DFT results

reaction Mo(PhEt)2* → Mo(cyclo[C(CHCH3)CHCHCHCHCH])(PhEt)* + H* on Mo(110) precovered with 9.1 O per nm², 1.75 nm² cell, PhEt: ethylbenzene | rev-vdW-DF2 (remark: this method missed its lab check on clean surfaces' barriers) | reverse activation barrier from the separately adsorbed products: 2.43 eV
the reaction Mo(NH2)Cl2* → MoCl2* + NH2* on Mo/N-terminated β-Mo2N(001) | optB88-vdW//rev-vdW-DF2 (remark: the same calculation in rev-vdW-DF2 missed its lab check) | activation barrier from the adsorbed reactant: 0.70 eV